Computed values

DFT (PBEsol) gives NiPt (P-6m2) a directionally averaged resistivity–mean free path product of 5.526 10⁻¹⁶ Ω m², a ρλ perpendicular to the c-axis of 5.250 10⁻¹⁶ Ω m² and an out-of-plane (c-axis) ρλ product of 6.178 10⁻¹⁶ Ω m².
DFT (PBE) predicts that TaRuNi2 (P4/mmm) has a directionally averaged resistivity–mean free path product of 9.818 10⁻¹⁶ Ω m², a ρλ perpendicular to the c-axis of 13.10 10⁻¹⁶ Ω m², an out-of-plane (c-axis) ρλ product of 6.541 10⁻¹⁶ Ω m², a Poisson's ratio (Hill) of 0.297, a longitudinal acoustic velocity (polycrystalline average) of 5.544 km s⁻¹ and a transverse wave speed c$_{T}$ in a polycrystalline solid of 2.980 km s⁻¹.
DFT (PBE) predicts that Si$_{2}$TaZr (R$\bar{3}$m, no. 166) has a directionally averaged resistivity–mean free path product of 13.06 10⁻¹⁶ Ω m², a ρλ perpendicular to the c-axis of 12.89 10⁻¹⁶ Ω m², an out-of-plane (c-axis) ρλ product of 13.43 10⁻¹⁶ Ω m², a Poisson's ratio (Hill) of 0.316, a longitudinal acoustic velocity (polycrystalline average) of 5.317 km s⁻¹ and a transverse wave speed c$_{T}$ in a polycrystalline solid of 2.760 km s⁻¹.
DFT (PBE) gives NiPtAgAl (P4mm) a directionally averaged resistivity–mean free path product of 11.33 10⁻¹⁶ Ω m², a ρλ perpendicular to the c-axis of 10.86 10⁻¹⁶ Ω m², an out-of-plane (c-axis) ρλ product of 12.41 10⁻¹⁶ Ω m² and a Poisson's ratio (Hill) of 0.370.